DFT results

formula & symmetry & case & theory & remark & result \\
\hline
Si3N4 (trisilicon tetranitride) & - & N PKA, β-Si3N4 structure, on a threefold axis, bonded to 3 Si, 182-atom cell at 0 K, kicked along [-0.17 -0.01 0.19 -1], 70° from pointing at a bonded neighbour, on a line that passes 1.2 Å from the N atom 3.8 Å ahead, one trajectory after a recoil of 15.7 eV & PBEsol on r2SCAN geometries & not checked against measurements & potential energy over the perfect crystal's (at the trajectory's highest frame) 12.22 eV \\
SiGe & F-43m, no. 216 & Si PKA, bonded to 4 Ge, 144-atom cell at 0 K, kicked along [0.27 -0.77 1], 48° from pointing at a bonded neighbour, on a line that passes 1.0 Å from the Si atom 3.8 Å ahead, one trajectory after a recoil of 11.9 eV & PBEsol on r2SCAN geometries & not checked against measurements & potential energy over the perfect crystal's (at the trajectory's highest frame) 8.21 eV \\
AlN & P63mc & recoiling N atom, wurtzite structure, bonded to 4 Al, 192-atom cell at 0 K, kicked along [0.11 0.08 -0.19 -1], 10° from pointing at a bonded neighbour, on a line that passes 0.3 Å from the Al atom 1.9 Å ahead, one trajectory after a recoil of 51.4 eV & HSE06 on r2SCAN geometries & not checked against measurements & potential energy over the perfect crystal's (at the trajectory's highest frame) 36.83 eV \\
Si (elemental silicon) & Fd-3m, no. 227 & Si PKA, bonded to 4 Si, 144-atom cell at 0 K, kicked along [-0.04 -0.73 1], 35° from pointing at a bonded neighbour, on a line that passes 0.6 Å from the Si atom 3.8 Å ahead, one trajectory after a recoil of 27.1 eV & r2SCAN meta-GGA & not checked against measurements & potential energy over the perfect crystal's (at the trajectory's highest frame) 23.41 eV \\
SiC (carborundum) & F-43m, no. 216 & C PKA, bonded to 4 Si, 184-atom cell at 0 K, kicked along [0.32 -0.48 1], 26° from pointing at a bonded neighbour, on a line that passes 0.8 Å from the Si atom 1.7 Å ahead, one trajectory after a recoil of 39.1 eV & r2SCAN molecular dynamics & - & potential energy over the perfect crystal's (at 270.98 fs) 20.40 eV \\
HfO2 (hafnium(IV) oxide) & - & Hf PKA, monoclinic baddeleyite structure, axes a < b < c, β = 99°, bonded to 7 O, 192-atom cell at 0 K, kicked about 3° off [100], 33° from pointing at a bonded neighbour, on a line that passes 1.1 Å from the O atom 1.7 Å ahead, one trajectory after a recoil of 14.3 eV & r2SCAN molecular dynamics & may be off, as a trajectory didn't conserve energy well & potential energy over the perfect crystal's (at 92.04 fs) 10.87 eV; potential energy over the perfect crystal's (at 137.04 fs) 10.52 eV; potential energy over the perfect crystal's (at 208.29 fs) 9.76 eV; potential energy over the perfect crystal's (at 309.53 fs) 6.30 eV; potential energy over the perfect crystal's (at 463.28 fs) 6.88 eV; potential energy over the perfect crystal's (at 695.77 fs) 5.28 eV \\
Al2O3 (aluminum(III) oxide) & - & Al PKA, corundum structure, bonded to 6 O, 190-atom cell at 0 K, kicked along [1 -0.1 -0.9 0.02], 42° from pointing at a bonded neighbour, on a line that passes 0.5 Å from the Al atom 2.8 Å ahead, one trajectory after a recoil of 88.7 eV & RPBE on r2SCAN geometries & not checked against measurements & potential energy over the perfect crystal's (at the trajectory's highest frame) 59.84 eV \\
MgO & Fm-3m & recoiling O atom, bonded to 6 Mg, 184-atom cell at 0 K, kicked about 3° off [111], 53° from pointing at a bonded neighbour, on a line that passes 0.2 Å from the Mg atom 3.6 Å ahead, one trajectory after a recoil of 67.5 eV & PBEsol on r2SCAN geometries & not checked against measurements & potential energy over the perfect crystal's (at the trajectory's highest frame) 45.05 eV \\